Computed values

## isolated Mo adatom on Ti(0001)
PBEsol results
remark: the program warned about an electronic state; functionals disagree on its spin
nearest-neighbour distance to Ti at the saddle point for the most facile hop: 2.20 angstrom
adatom height at the transition state of the easiest hop, relative to the clean surface's outermost atom: 1.54 angstrom
magnitude of the adatom's Hirshfeld magnetic moment (spin only) at the easiest hop's transition state: 0.01 μ_B

## a single F adatom on bare TiN(111), ending in Ti
rev-vdW-DF2 results
remark: the program warned about an electronic state
nearest-neighbour distance to Ti at the saddle point for the most facile hop: 2.04 angstrom
adatom height at the transition state of the easiest hop, relative to the clean surface's outermost atom: 1.42 angstrom
q_Bader at the saddle point of the easiest hop: -0.79 e
magnitude of the adatom's Hirshfeld magnetic moment (spin only) at the easiest hop's transition state: 0.00 μ_B

## a single Cu adatom on two layers of pseudomorphic Ti on Ta(110)
PBEsol results
remark: the added element's arrangement is assumed
nearest-neighbour distance to Ti at the saddle point for the most facile hop: 2.44 angstrom
adatom height at the transition state of the easiest hop, relative to the clean surface's outermost atom: 1.88 angstrom
magnitude of the adatom's Hirshfeld magnetic moment (spin only) at the easiest hop's transition state: 0.00 μ_B

## a single Ir adatom at an A step (with a square microfacet), with Ti in every second site of its edge, of Ir(111)
r²SCAN+rVV10 results
remark: the added element's arrangement is assumed
d(Ti)_min at the bottom of the step: 2.52 angstrom
Bader charge at the step's foot: -0.34 e
absolute value of the Hirshfeld magnetic moment at the step's foot: 0.00 μ_B